Computed values

Calculations on a (1 0 0)-oriented TlPaO3 surface (space group Pm-3m) with the study of adsorption in HSE06+D4 (starting from r2SCAN's structures) yield a HSE06-D4 adsorption energy of CO of -0.50 eV.

With the study of adsorption in HSE06+D4 (starting from r2SCAN+rVV10's structures), we obtain for a (0 0 1)-oriented ordered Ag2Te0.5Se2.5 surface (space group I4/m) a HSE06-D4 adsorption energy of CO of -0.27 eV.

Calculations on a (0 0 1)-oriented Zn3Mo2O9 surface (space group P21/m) with the study of adsorption in HSE06+D4 (starting from r2SCAN's structures) yield a HSE06-D4 adsorption energy of CO of -0.61 eV.

Calculations on a (1 1 0)-oriented chalcopyrite copper aluminium ditelluride surface with the study of adsorption in HSE06+D4 (starting from r2SCAN+rVV10's structures) yield a HSE06-D4 adsorption energy of CO of -0.65 eV.

With the study of adsorption in HSE06+D4 (starting from r2SCAN's structures), we obtain for a (0 1 0)-oriented wolframite-type magnesium molybdate surface (space group P2/c) (slab: large) a HSE06-D4 adsorption energy of CO of -0.38 eV, a HSE06-D4 adsorption energy of H2O of -0.89 eV and an adsorption energy of CO relative to that of H2O at the HSE06-D4 level of 0.51 eV.

Calculations on a (1 1 0)-oriented caesium silver bismuth chloride double perovskite surface with the study of adsorption in HSE06+D4 (starting from r2SCAN+rVV10's structures) yield a HSE06-D4 adsorption energy of CO of -0.362 eV.

With the study of adsorption in HSE06+D4 (starting from r2SCAN's structures), we obtain for a (1 1 0)-oriented chalcopyrite zinc silicon diarsenide surface a HSE06-D4 adsorption energy of CO of -0.49 eV.

Calculations on a (0 1 0)-oriented AgCd2InS4 surface (space group Cm) with the study of adsorption in HSE06+D4 (starting from r2SCAN's structures) yield a HSE06-D4 adsorption energy of CO of -0.45 eV.